According to PET-MAD-S 1.6 (machine-learned potential), NbHf₃O₈ in No. 21 (+0.8% uniaxial strain along [100]) has a volume per atom of 13.9 Å^3/atom.
At the rSCAN level, TiNbO₄ in No. 119 (+2.4% biaxial strain in the (001) plane, other dimensions held) shows a total magnetic moment per atom of 0.12 μB/atom.
At the DFT-r2SCAN level, ordered RuGe₀.₇₅Si₀.₂₅ in No. 146 (-1.5% biaxial strain in the (0001) plane) shows a strain energy per atom of 8.628 meV/atom and a mean in-plane normal stress in the tension-positive convention of -6.543 GPa.
According to DFT-r2SCAN, CeCdCuO₄ in No. 107 (+1.5% uniaxial strain along [110]) has a mean lateral strain ε_lat of -0.397 %.